Computed values

Pt4Pd5Zn4 [I4/m] | HISS | calculated bandgap energy: 0.0 eV